{"formula": "Cs3Po2Se2Ta", "sg": "Fmm2, No. 42", "xc": "revM06", "theoretical VBM–CBM gap [eV]": 3.76}
{"formula": "Al2N2Zr", "sg": "C2/m, No. 12", "xc": "rev-vdW-DF2", "theoretical VBM–CBM gap [eV]": 0.00}